DFT results

compound & space group & system & theory & remark & result & lab value \\
\hline
Sn3C2Ge & #8 & - & r2SCAN & - & lattice constant a 6.612 angstrom; b lattice parameter 11.47 angstrom; c-axis lattice parameter 3.794 angstrom; crystal density 6.383 g/cm3; mean distance to the closest neighbouring atom 2.267 angstrom; mean bond length at the Sn site for 2-fold coordination 2.230 angstrom & - \\
In2AlNSb2 & #119 & - & HSE06 & doubtful: the cell is unstable against strain in DFT & polycrystalline shear modulus in the Voigt-Reuss-Hill approximation 28.83 GPa; VRH Young's modulus 75.51 GPa; C11 113.8 GPa; C12 37.89 GPa; C13 51.20 GPa; C33 87.15 GPa & - \\
Ti2RuSi2 & #127 & - & PET-OMat-S (machine-learned potential) & - & C44 105.9 GPa; Hill-averaged Poisson ratio 0.264; isotropic aggregate VP 7.161 km s⁻¹; transverse sound velocity vt of the polycrystalline aggregate 4.054 km s⁻¹; Debye temperature (elastic) 548.0 K & - \\
CsClF2 & #12 & - & r2SCAN & - & mean atomic volume 28.5 Å^3/atom & - \\
InAlPSb & Pmm2 & on the lattice of InAlAsSb & r2SCAN & without LO-TO splitting & highest optical phonon frequency at Γ 363 cm-1 & - \\
Au2InZn3 & #115 & on the lattice of Au2InAl3 & PBEsol & - & ab-plane electron-phonon resistivity at room temperature 10.97 uOhm cm; phonon-induced electrical resistivity in the c direction at room temperature 11.64 uOhm cm; dimensionless electron–phonon coupling λel-ph 0.696; electronic mean free path at room temperature 8.924 nm & - \\
Be2Cd3STe4 & Imm2 & at 8 GPa & PBEsol & doubtful & low-frequency dielectric constant 10.7 & - \\
Zr2AgAuZn2 & #187 & at 7.5 GPa & WC & - & near-Fermi-level density of states (DOS, window half-width ≈ 0.2 eV) 0.512 states/eV per atom & - \\
MgCN2 & #166 & -1% biaxial strain in the (11-20) plane & LDA & - & calculated bandgap 3.73 eV & - \\
CsNaSeF6 & #149 & -1% biaxial strain in the (0001) plane & r2SCAN & - & (0001) out-of-plane strain 1.027 % & - \\
VIr3 & #59 & - & PBEsol+DMFT & - & long-time d-shell moment in the paramagnet (maximum over sites) 0.112 μ_B; largest instantaneous d-shell magnetic moment 1.823 μ_B; quasiparticle mass renormalisation 1.060 & - \\
YAgS2 & P3m1 & - & PBEsol & - & C13 52.09 GPa; C33 106.9 GPa; C44 9.49 GPa; Hill-averaged Poisson ratio 0.378; isotropic aggregate VP 4.499 km s⁻¹; transverse sound velocity vt of the polycrystalline aggregate 1.991 km s⁻¹ & - \\
Ba2PdLi & #160 & - & TPSS & - & near-Fermi-level density of states (DOS, window half-width ≈ 0.2 eV) 0.980 states/eV per atom; average vF 2.758 10⁵ m/s & - \\
MgNbVO2F8 & #8 & +3.6% uniaxial strain along [100] & r2SCAN+D3(BJ) & doubtful: two programs disagree under rVV10 & c-axis lattice parameter 7.551 angstrom & - \\
BeAg2GeTe3Se & #1 & on the lattice of BeAg2SnTe3Se & PBEsol & - & calculated bandgap 0.24 eV & - \\
Fe2P & #140 & - & HSE06 & doubtful & formation energy -0.06 eV per atom & Fe2P (P-62m): formation enthalpy = -0.5535 eV/atom (298 K) \\